First-principles data

| Compound | Method | Remark | Upper limit of log10 k∞ (k∞ in s⁻¹) at 200 °C | Upper limit of log10 k∞ (k∞ in s⁻¹) at 300 °C | Upper limit of log10 k∞ (k∞ in s⁻¹) at 400 °C |
|---|---|---|---|---|---|
| gas-phase reaction [Sc(SH)3]2 → 2 Sc(SH)3 | a collision-limit estimate on PBE0-D3(BJ) | not checked against measurements | -5.4 | -0.9 | 2.3 |